formula; system; functional; remark; activation barrier (from the adsorbed state) [eV]; transition-state energy (relative to the separated reactants) [eV]
a-SiO₂ slab with 4.1 surface OH per nm²; reaction O-H* + benzaldehyde → O-(benzaldehyde·H)*, 1.45 nm² cell; HSE06-D3(BJ)//r2SCAN+rVV10; "r2SCAN+rVV10 missed its lab check on barriers; one patch of a glass that a learned potential made; the slab has a lower form"; 1.52; 0.10